{"compound": "Nb8Ir", "space_group": "Fmmm", "system": "neutral Ir-site vacancy, 36-site supercell, μ_Nb at the Nb-rich limit", "method": "DFT-PBEsol", "formation enthalpy [eV]": 3.25}
{"compound": "Ta2VO6", "space_group": "P-31m", "system": "neutral O-site vacancy, vs. pure elements, 27 atoms/cell", "method": "hybrid DFT (HSE06)", "remark": "doubtful: it includes the strain energy of another functional's geometry", "formation enthalpy [eV]": 6.31}
{"compound": "CsBe2I5", "space_group": "C2", "system": "neutral Cs-site vacancy, vs. pure elements, 32 atoms/cell", "method": "DFT (r2SCAN)", "remark": "doubtful: it includes the strain energy of another functional's geometry", "formation enthalpy [eV]": 4.78}
{"compound": "Nb2Pt3S6Se4", "space_group": "P3m1", "system": "neutral S vacancy (site 1 of 6), 45-atom cell, from the pure elements", "method": "vdW-DF3-opt2", "remark": "doubtful: it includes the strain energy of another functional's geometry", "formation enthalpy [eV]": 2.10}
{"compound": "Pd2CuSn", "space_group": "P4/mmm", "system": "neutral Cu-site vacancy, vs. pure elements, 32 atoms/cell", "method": "hybrid DFT (HSE06)", "remark": "doubtful: it includes the strain energy of another functional's geometry", "formation enthalpy [eV]": 0.47}
{"compound": "CuZnF5", "space_group": "C2/c", "system": "neutral Zn-site vacancy, vs. pure elements, 28 atoms/cell", "method": "DFT-PBEsol", "remark": "not the ground state; doubtful", "formation enthalpy [eV]": 6.70}
{"compound": "ordered Mg1.5Zn0.5SnO3", "space_group": "Pm", "system": "neutral O-site vacancy (next to 4 Mg), vs. pure elements, 24 atoms/cell", "method": "HSE06+D3(BJ)", "remark": "doubtful: it includes the strain energy of another functional's geometry", "formation enthalpy [eV]": 5.79}
{"compound": "CdHg2Zn3Te6", "space_group": "Cm", "system": "neutral Hg self-interstitial, vs. pure elements, 36 atoms/cell", "method": "hybrid DFT (HSE06)", "formation enthalpy [eV]": 1.79}
{"compound": "LaRhAl11", "space_group": "P-1", "system": "neutral Al-site vacancy (next to 12 Al, 1 La and 1 Rh), vs. pure elements, 26 atoms/cell", "method": "r2SCAN-L", "remark": "doubtful: it includes the strain energy of another functional's geometry", "formation enthalpy [eV]": 0.72}
{"compound": "Zr8Ge2C3N3", "space_group": "P-3m1", "system": "neutral antisite C on the N sublattice (site 2 of 2), vs. pure elements, 48 atoms/cell", "method": "hybrid DFT (HSE06)", "remark": "doubtful: it includes the strain energy of another functional's geometry", "formation enthalpy [eV]": 1.03}
{"compound": "CuAl7", "space_group": "P1", "system": "neutral Al-site vacancy (next to 8 Al and 4 Cu), 32-site supercell, μ_Al at the Al-rich limit", "method": "DFT-PBEsol", "formation enthalpy [eV]": 0.63}
{"compound": "Mg3HfZr12", "space_group": "P4/mmm", "system": "neutral Zr vacancy (site 2 of 5), 32-atom cell, from the pure elements", "method": "PET-OMat-S (machine-learned potential)", "formation enthalpy [eV]": 2.42}
{"compound": "CoAlSi", "space_group": "P21/m", "system": "neutral antisite Si on the Co sublattice, vs. pure elements, 36 atoms/cell", "method": "hybrid DFT (HSE06)", "remark": "doubtful: it includes the strain energy of another functional's geometry", "formation enthalpy [eV]": 1.72}
{"compound": "MgCdZn4Te6", "space_group": "P3m1", "system": "neutral Cd-site vacancy, vs. pure elements, 48 atoms/cell", "method": "DFT (r2SCAN)", "remark": "doubtful", "formation enthalpy [eV]": 2.46}
{"compound": "HfFe4Ge2", "space_group": "P42/mnm", "system": "neutral Hf-on-Fe antisite, 28-atom cell, from the pure elements", "method": "DFT (r2SCAN)", "formation enthalpy [eV]": 0.24}
{"compound": "TiSiNbGe3", "space_group": "C2", "system": "neutral Ge-site vacancy (next to 3 Ge, 3 Nb, 2 Si and 2 Ti), vs. pure elements, 36 atoms/cell", "method": "DFT-PBEsol", "formation enthalpy [eV]": 1.95}
{"compound": "LaSeCl", "space_group": "Pnma", "system": "neutral Cl self-interstitial, vs. pure elements, 24 atoms/cell", "method": "MACE-MPA-0+D3(BJ) (machine-learned potential)", "formation enthalpy [eV]": 0.78}
{"compound": "YSc5Ga2N8", "space_group": "Cm", "system": "neutral N-site vacancy (site 8 of 8), vs. pure elements, 48 atoms/cell", "method": "hybrid DFT (HSE06)", "remark": "doubtful: it includes the strain energy of another functional's geometry", "formation enthalpy [eV]": 4.10}
{"compound": "InGa5AlSb7", "space_group": "Cm", "system": "neutral Ga-site vacancy (site 5 of 5), vs. pure elements, 42 atoms/cell", "method": "DFT (LDA)", "remark": "doubtful: it includes the strain energy of another functional's geometry", "formation enthalpy [eV]": 2.35}
{"compound": "Ba3Er2O5Cl2", "space_group": "I4/mmm", "system": "neutral Ba-site vacancy (12-fold site), vs. pure elements, 24 atoms/cell", "method": "MACE-MPA-0 (machine-learned potential)", "formation enthalpy [eV]": 4.76}
{"compound": "Mo2RhPt", "space_group": "P4/mmm", "system": "neutral antisite Pt on the Mo sublattice, vs. pure elements, 32 atoms/cell", "method": "rev-vdW-DF2", "remark": "doubtful: it includes the strain energy of another functional's geometry", "formation enthalpy [eV]": 0.16}
{"compound": "In3Se2S", "space_group": "P3m1", "system": "neutral Se-site vacancy (site 1 of 4), vs. pure elements, 48 atoms/cell", "method": "rVV10", "formation enthalpy [eV]": 2.14}
{"compound": "MgZn6Se5Te2", "space_group": "R3m", "system": "neutral Zn-site vacancy (site 2 of 6), vs. pure elements, 42 atoms/cell", "method": "r2SCAN+D4", "remark": "doubtful: it includes the strain energy of another functional's geometry", "formation enthalpy [eV]": 2.16}
{"compound": "LaSc2Ga2", "space_group": "I4/mmm", "system": "neutral antisite Ga on the La sublattice, vs. pure elements, 25 atoms/cell", "method": "MACE-MPA-0 (machine-learned potential)", "formation enthalpy [eV]": 2.28}